With DFT-r2SCAN, we obtain for TaZrSi [I4/mmm, #139] an atomic volume of 18.1 Å³/atom.

Calculations on Hf₂O [P3̄1m, #162] with DFT-r2SCAN yield an atomic volume of 15.3 Å³/atom.